Calculated properties

Compound; System; Method; Calculated VBM–CBM gap [eV]; lab value
rynersonite (CaTa₂O₆); -; PBE0; 5.88; CaTa2O6 (phase not stated): band gap 4.0 eV
orthorhombic ZnSb; with r2SCAN cell and atomic positions; HSE06 with spin-orbit coupling; 0.56; band gap 0.56 eV